Calculated properties

Q: What does PBEsol ΔSCF on r2SCAN+rVV10 geometries give for a Cl atom (bonded to 3 Pt of the surface; one of 2 alike) of the adsorbed product of the step TiCl3* → TiCl2* + Cl* (earlier: TiCl4 dissociates at its bond to Cl) on bare Pt(111) (coverage 0.94 per nm²) (remark: its lab check passed, but had no case like this; the program warned about the relaxation's electronic state; the product may have lower forms)?
A: The core-level Cl 2p3/2 binding energy (from the Fermi level, calibrated to one measured line) is 198.46 eV.

Q: What does PBEsol ΔSCF on r2SCAN+rVV10 geometries give for a Cl atom (in Cl3W; bonded to W) of reacted WCl5 (split into Cl3W (on Si) and 2 × Cl (on Si)) on clean (100) surface of silicon with p(2×2) ordering of buckled dimers (coverage 0.85 per nm²) (remark: its lab check passed, but had no case like this; other products may be lower; less sure, as electrons probably drifted into a level that the hole pulls down)?
A: The core-level Cl 2p3/2 binding energy (from the vacuum level of the adsorbate-free surface, calibrated to one measured line) is 203.84 eV.

Task: estimate the PBEsol ΔSCF on r2SCAN+rVV10 geometries result for a Cl atom (in Cl3Si; bonded to Si) of the adsorbed product of the step SiCl3* → SiCl2* + Cl* (earlier: Si2Cl6 dissociates at its bond to SiCl3; SiCl3 = trichlorosilyl) on bare monoclinic-phase HfO2 (-111) substrate (coverage 0.76 per nm²) (remark: its lab check passed, but had no case like this; the product may have lower forms).
Answer: core-level Cl 2p3/2 binding energy (from the vacuum level of the adsorbate-free surface, calibrated to one measured line) 204.29 eV

Task: estimate the PBEsol ΔSCF on r2SCAN+rVV10 geometries result for a Cl atom (bonded to Si, and to Ir of the surface) of intact adsorbed SiH3Cl on Ir(111)-(2×2) with 0.25 ML of O in fcc sites (coverage 0.98 per nm²) (remark: its lab check passed, but had no case like this; at best metastable, as a reacted form is lower).
Answer: core-level Cl 2p3/2 binding energy (from the Fermi level, calibrated to one measured line) 199.61 eV

Q: What does HSE06 ΔSCF on r2SCAN+rVV10 geometries give for a Cl atom (bonded to Hf; one of 2 alike) of intact adsorbed HfCl4 on bare Si0.5Ge0.5(100), with buckled dimers (p(2×2)) (coverage 0.82 per nm²) (remark: its lab check passed, but had no case like this; one random arrangement of the alloy; less sure, as electrons probably drifted into a level that the hole pulls down)?
A: The core-level Cl 2p3/2 binding energy (from the vacuum level of the adsorbate-free surface, calibrated to one measured line) is 203.71 eV.